First-principles data

1. orthorhombic ferrous disulfide, H interstitial (H(i)): r2SCAN with HSE06 band edges transition level above valence band (+1/-1) 1.38 eV, transition level below conduction band (+1/-1) 0.86 eV
2. hexagonal yttrium indate in P6_3cm, substitutional Mn impurity at the In site (Mn(In)): HSE06 (remark: further charges may be stable) transition level above valence band (+2/+1) 0.29 eV, transition level below conduction band (+2/+1) 3.30 eV, transition level above valence band (+1/0) 0.75 eV, transition level below conduction band (+1/0) 2.84 eV, transition level above valence band (0/-1) 3.00 eV, transition level below conduction band (0/-1) 0.59 eV